Simulation summary

SevenNet-0 (machine-learned potential) predicts that TlNO3 in R3m has a heat of formation of -0.64 eV atom⁻¹. In experiments on TlNO3 (Pnma), the formation enthalpy is -58.2 kcal/mol, or -0.505 eV/atom (298 K).
PBEsol+DMFT gives Ni2AuSn intermetallic in I4/mmm, tetragonal a maximum PM-phase persistent d-shell moment of 0.080 μ_B, a largest equal-time local magnetic moment of any d shell of 0.960 μ_B and a quasiparticle mass enhancement factor m*/m_b of 1.386.
PBEsol predicts that cadmium zinc sulfide (Cd6ZnS7) in R3m, rhombohedral (remark: without LO-TO splitting) has a maximum zone-center phonon frequency (no LO-TO splitting) of 322 1/cm.
r2SCAN gives wurtzite BP in P63mc (-3% biaxial strain in the (0001) plane) an E_strain of 34.38 meV atom⁻¹ and an average in-plane stress (tensile positive) of -16.54 GPa.
LDA gives Nb3Mo3CuAl intermetallic in R3, rhombohedral a density of states within about 0.2 eV of the Fermi energy of 1.053 states/eV per atom.
PBEsol gives MgYPt4 in F-43m (remark: without LO-TO splitting) a maximum zone-center phonon frequency (no LO-TO splitting) of 254 1/cm.
HSE06 predicts that Pt2Al intermetallic in Fm-3m, cubic has a volume per atom of 16.0 A^3/atom.
optB86b-vdW gives magnesium zinc oxide (Mg2ZnO3) in C2/c, monoclinic (remark: doubtful: it includes the strain energy of another functional's geometry) a heat of formation of -2.49 eV atom⁻¹.